Calculated properties

We ran DFT-PBEsol on tetragonal Cu3SbTe4 [No. 121] (+3% biaxial strain in the (001) plane, other dimensions held) and found that its density of states within about 0.2 eV of the Fermi energy is 0.418 states/eV per atom, its elastic strain energy is 17.20 meV atom⁻¹ and its mean biaxial stress (tension positive) is 3.240 GPa.
When trigonal CuAuInSn2 [No. 156] is calculated with AM05, the density of states within about 0.2 eV of the Fermi energy is 0.412 states/eV per atom.